Computed values

[PBEsol] AuCu3-type Pd3Lu: K_0 = 157 GPa
[PBEsol] pyrite-type RuS2 (Pa-3): volumetric mass density = 6.313 g/cm3, mean NN distance = 2.244 Å, lattice parameter a = 5.581 Å, mean distance between the sulfur site and the 4 closest atoms = 2.301 Å; vs experiment: density = 6.14 g/cm³ (C2 type), a = 5.614 Å (laurite)
[PBE] Bi4S3Se3, sheet: theoretical energy gap = 0.94 eV
[MACE-MPA-0 (machine-learned potential)] trigonal Al5InN5As (P3m1): formation energy per atom = -0.92 eV atom⁻¹